Formula & Space group & Method & Remark & per cent change in a-axis length for a unit-cell volume change of 1 per cent & Percentage lattice strain Δc/c at 1% volume dilatation \\
\hline
CaCu5-type YFe5 & P6/mmm & r²SCAN & In frozen waves, with the same functional and other k-points, the mode nearest to the one at 67 cm⁻¹ lies at 81, so that frequency is doubtful & 0.40 & 0.20 \\